Computed values

According to PBEsol, a slab model of the (001) surface of BaHfLa$_2$O$_6$ (with a thickness of about 9 Å, orientation given in the ordered crystal's own axes) has an electron affinity of 1.01 eV.
At the r²SCAN level, C$_4$RuSc$_3$ (100) in Immm (film 4.9 angstroms in thickness) shows a work function of 3.61 eV.
According to HSE06+D3(BJ), a (11$\bar{2}$0) slab of lithium indium telluride (LiInTe$_2$) in P3m1 (film 4.5 angstroms in thickness) has a computed band gap of 2.96 eV. As measured, bulk LiInTe2 (tetragonal, I-42d) has a band gap of 1.5 eV (direct).
According to PBEsol, CIrS$_4$ in P2$_1$/c has a volume of 17.6 Å³ per atom.
At the PBE level, a neutral O vacancy (4-fold site) in Na2FeO4 in Cmcm (28-atom cell) shows a mean outward shift of the defect site's first shell of neighbours of 0.352 Å and a largest shift of a host atom of 0.465 Å.
According to SevenNet-l3i5 (machine-learned potential), a N-for-O substitution (N$_{\mathrm{O}}$) in cuprite (copper(I) oxide) (site fraction 1/8) has a substitution energy of 2.75 eV.
According to LDA, a freestanding sheet of BiSbSnTe$_4$ in C2/m (1L nanosheet) (remark: doubtful: it includes the strain energy of another functional's geometry) has an energy of formation of -0.14 eV per atom.
According to PBE, the (010) surface of CuInTe2 in C2/m (6.2 Å film) has a work function of 4.48 eV.
At the PBEsol level, Mo$_2$Si$_6$W (001) in C222 (film 13.2 angstroms in thickness) shows a mean distance to the nearest neighbour of 2.508 Å, a distance between the film's outermost nuclei of 11.05 Å and a shortest distance between two atoms of 2.432 Å.
According to LDA, a freestanding sheet of rhombohedral bismuth(III) selenide in R$\bar{3}$m (1L nanosheet) has an electron affinity of 5.11 eV.
According to BLYP, a Co-for-In substitution (Co$_{\mathrm{In}}$) in delafossite copper indium oxide in R$\bar{3}$m (site fraction 1/7) has a computed widest gap near the Fermi level of 0.345 eV and a computed gap between filled and empty levels of 0.064 eV.
At the PBEsol level, ScZrTiTaO8 in I-4 (remark: doubtful: it includes the strain energy of another functional's geometry) shows an energy of mixing from ScTi2TaO8 and ScZr2TaO8 in the I-4 structure of 13.04 meV/atom.
At the PBE level, a (110) slab of molybdenum mononitride (MoN) in I4/mmm (film 4.0 angstroms in thickness) shows a density of states within about 0.2 eV of the Fermi level of 0.406 states/eV per atom.
According to rigid-ion Morse (force field), ilmenite nickel(II) titanate (0001) in R$\bar{3}$ (film 9.2 angstroms in thickness) has a surface energy of 1.72 J/m².
According to WC, a (10$\bar{1}$0) slab of sodium indate (NaInO$_2$) in R$\bar{3}$m (film 5.7 angstroms in thickness) (remark: doubtful: it includes the strain energy of another functional's geometry) has a surface energy of 1.54 J/m².
According to r²SCAN, a Bi-for-Ge substitution (Bi$_{\mathrm{Ge}}$) (next to 2 C) in CGe$_3$Si$_2$ in Imm2 (Bi doping level: 16.7%) has a density of states within about 0.4 eV of the Fermi level of 0.152 states/eV per atom.